Computed values

A Vac_C^× center in Hf4SnC2As (P-6m2, No. 187) (32-atom simulation cell) was studied in MS-B86bl, where its density of electronic states g(E) within roughly 0.4 eV on either side of the Fermi level equals 0.352 states/eV per atom.

Within HSE06, the (010) surface of B4P2AsSb (Cm) (5.0 Å film) is found to have a surface formation energy of 1.53 J m⁻².

Within HSE06, NbW2S3Te3 (Cm, No. 8) is found to have a calculated VBM–CBM gap of 0.00 eV.

Within r2SCAN-L, the (10-11) surface of D019 Ti3Sn (P63/mmc, No. 194) (10.3 Å thick layer) is found to have a work function Φ of 3.48 eV.

The (100) surface of RbCaF3 (P4/mbm) (12.5 Å film) was studied in SCAN+rVV10 (remark: doubtful: it includes the strain energy of another functional's geometry), where its surface formation energy equals 0.66 J m⁻².

Within r2SCAN, a H_O center in argutite (germania) (substitution level 1/16) is found to have a ΔE_sub of 5.53 eV.

An O_i^× center in scandium copper zirconium selenide (ScCuZrSe4) (Imma, No. 74) (pure-element reservoirs, 28-atom supercell) was studied in HSE06 (remark: doubtful: it includes the strain energy of another functional's geometry), where its energy of formation equals -1.06 eV.

Within PBEsol, a Mg_Zn center in Mn6ZnGeN2 (P4/mmm, No. 123) (substitution level 1/4) is found to have a density of electronic states g(E) within roughly 0.4 eV on either side of the Fermi level of 0.798 states/eV per atom, a degree of spin polarisation around EF of -15.16 %, a total spin moment per cell of 25.4 μB and a maximum atom-resolved spin moment of 1.798 μB.

Within PBEsol, the (101) surface of CeRuAsO (P4/nmm) (3.6 Å film) is found to have a maximum atom-resolved spin moment of 0.000 μB.

A P_Si center (site 5 of 5) in Ti3Si5C8 (Cm, No. 8) (substitution level 1/10) was studied in PBEsol, where its ΔE_sub equals 0.73 eV.

A He_i^× center in LuNi4Cd intermetallic (F-43m, No. 216) (pure-element reservoirs, 24-atom supercell) was studied in r2SCAN, where its energy of formation equals 3.72 eV.

Within PBEsol, a (100) film of gold indium gallium antimonide (Au3InGaSb) (approximately 8 Å thick, indexed in the ordered unit cell, with Al on the outermost In sites) is found to have a ⟨dNN⟩ of 2.599 Å, a thickness t measured between outermost atomic centres of 4.991 Å and a dNN between a substituted site and the rest of the film of 2.466 Å.